Calculated properties

a substrate-free Hf$_{0.5}$Zr$_{0.5}$O$_2$ film 6 cation layers thick, cut parallel to the (001) plane of the antipolar Pbca crystal (indexed on a 10.0 × 5.2 × 5.1 Å cell, Hf and Zr in alternate planes, bare, doped with 1 La for Hf and 1 interstitial H per 53 Å² cell, dopants in the second cation layer) was studied in one-shot HSE06 on r²SCAN+rVV10 orbitals and geometries (remark: not checked against measurements), where its solution energy (taking up hexagonal La2O3 and H2O and giving off monoclinic HfO2) equals -0.822 eV per La.